Computed values

HfNI [R-3m] by PBE+D3(BJ) → calculated lowest direct bandgap 2.196 eV
Ga2Al2PAs3 [Cm], -1% uniaxial strain along [100] by GFN1-xTB (tight binding) → atomic volume 22 Å³/atom
B2NP [R3m] by PBEsol0 → calculated lowest direct bandgap 2.964 eV
Bi4N3F3 [C2/m] by PBE (remark: doubtful) → electronic density of states near the Fermi level (within about 0.2 eV) 0.026 states/eV per atom